Within r²SCAN, tantalum substituting for hafnium near the interface of amorphous HfO2 on amorphous SiO2 (0.1 Å from interface 2 in a-HfO2, coordinated by 7 O) (remark: one site in one model; a metastable level in HSE06; the glass itself may hold the carrier; includes a wider rearrangement of the stack; the same calculation in HSE06 missed its lab check) is found to have a transition level above valence band of amorphous HfO2 (+1/0) of 3.61 eV.